Computed values

A Cl atom (in AlClHO; bonded to Al) of the adsorbed product of the step O-AlCl2* + H2O → O-AlCl(OH)* + HCl (earlier: AlCl3 monomer binds at O-H and loses Cl as HCl) on OH-terminated amorphous InGaZnO4 (6.9 OH nm⁻²) (surface coverage 0.86 nm⁻²) was studied in r2SCAN ΔSCF on r2SCAN+rVV10 geometries (remark: its lab check passed, but had no case like this; one small patch, and a learned potential made the glass; the surface is metastable, as it has a lower form; the product may have lower forms), where its core-level Cl 2p3/2 binding energy (from the vacuum level of the adsorbate-free surface, calibrated to one measured line) equals 203.55 eV.
Within r2SCAN on r2SCAN+rVV10 geometries, a C atom (in a molecule with no bond to the surface; bonded to 2 H, O and C) of intact adsorbed EtOH on silanol-terminated SiO2 (α-cristobalite, (101) face) with 4.9 single ≡Si–OH sites per nm² (surface coverage 0.61 nm⁻²) is found to have a Bader charge of C (ground state) of 0.48 e, a Bader charge of C (with the core hole, counting its charge) of -0.59 e and an adsorbate's gain of Bader electrons with the core hole (which overstates the charge transfer) of 0.07.
Within hybrid DFT (HSE06), Si self-diffusion along the Σ5 (210)[001] symmetric tilt grain boundary in diamond-cubic Si (charge 0) (remark: not checked against measurements) is found to have a formation energy of the Si vacancy of 2.17 eV and a formation energy of the Si self-interstitial of 2.84 eV.
Within binary-encounter-Bethe (BEB) theory on Hartree-Fock orbitals with an ωB97M-V threshold, gaseous IrH(CO)3 (name: tricarbonylhydridoiridium) (remark: not checked against measurements; Hartree-Fock's electronic state may differ from DFT's) is found to have a total electron-impact ionization cross section at 70 eV of 13.4 Å², a total electron-impact ionization cross section at 100 eV of 13.6 Å², a total electron-impact ionization cross section at 200 eV of 11.4 Å², a total electron-impact ionization cross section at 500 eV of 7.06 Å² and a total electron-impact ionization cross section at 1000 eV of 4.38 Å².
Within hybrid DFT (HSE06), a Fe-on-Hf substitution (Fe(Hf)) in monoclinic HfO2 (space group P21/c, No. 14) (charge 0, spin 2, about C1 symmetry, nucleus: O with 3 Hf at 2.09 to 2.19 Å and 1 Fe at 2.26 Å, 2.26 Å from the atom with the most spin) (remark: the ground state is unsure) is found to have a principal ¹⁷O hyperfine value (smallest in size) of -7.51 MHz, a principal ¹⁷O hyperfine value (middle in size) of -7.83 MHz, a principal ¹⁷O hyperfine value (largest in size) of -16.8 MHz and a core-polarization part of the isotropic ¹⁷O hyperfine coupling of 1.97 MHz.
A C atom (bonded to 3 H and O; C-O 1.45 Å; one of 2 alike) of intact adsorbed Hf(OMe)4 on Mo(110) surface with a 1/2 ML (2×1) oxygen overlayer in threefold sites (surface coverage 0.89 nm⁻²) was studied in PBEsol ΔSCF on r2SCAN+rVV10 geometries (remark: not checked against measurements), where its core-level C 1s binding-energy shift (relative to C bonded to 3 H and O in gaseous Hf(OMe)4, after adding the adsorbate-free surface's work function) equals -1.05 eV.
a freestanding ZrO2 membrane with (110) faces and 2 cation layers, derived from the centrosymmetric Pbcn polymorph (pristine surface, fixed symmetry, indexed using lattice parameters 5.0, 5.6 and 5.2 Å) was studied in one-shot HSE06 on r2SCAN+rVV10 orbitals and geometries (remark: this method missed its lab check; the Pbcn crystal isn't quite a minimum; keeps its phase only while its symmetry is held; the k-mesh can miss a band edge), where its ionisation energy (from the bulk band edge, mean of both faces) equals 7.44 eV.
Within a mean-field microkinetic model on RPBE//rev-vdW-DF2 (worse than guessing on published processes), the thermal Ru ALD recipe on Ru(0001) with Ru(trimethylenemethane)(p-cymene) dosed first and NH3 second (doses: 10 Pa for 2 s then 100 Pa for 10 s, with 5 s purges, cymene: p-cymene, tmm: trimethylenemethane) (remark: this model missed its lab check; the model has no sink for the precursor's carbon, so any that stays limits growth; no growth of Ru; that may be false, as this functional puts deposition too far uphill) is found to have a net Ru growth per cycle (100 °C) of 0.00 atoms/nm², a net Ru growth per cycle (200 °C) of 0.00 atoms/nm², a net Ru growth per cycle (300 °C) of 0.00 atoms/nm² and a net Ru growth per cycle (400 °C) of 0.00 atoms/nm².
Within DFT (r2SCAN), N in the symmetric tilt Σ3(111)/[1-10] GB of fcc Cu (on a Cu site at a distance of 1.1 Å from the grain boundary plane, 1 solute atom per 0.66 nm² of boundary) (remark: this method missed its lab check; the solute relaxes over 1 Å off that site) is found to have a segregation energy from an interstitial site in bulk Cu (negative if bound) of 0.71 eV.
Within rev-vdW-DF2, an adlayer of OH on Si-terminated tetragonal WSi2(112) (1.24 nm² cell) (remark: not checked against measurements; the surface itself rearranges) is found to have a mean formation energy per adsorbate (7.2 per nm², against H2O(g) and H2(g)) of -1.20 eV, a mean formation energy per adsorbate (9.6 per nm², against H2O(g) and H2(g)) of -1.14 eV, a mean formation energy per adsorbate (12.1 per nm², against H2O(g) and H2(g)) of -1.08 eV and a mean formation energy per adsorbate (14.5 per nm², against H2O(g) and H2(g)) of -0.97 eV.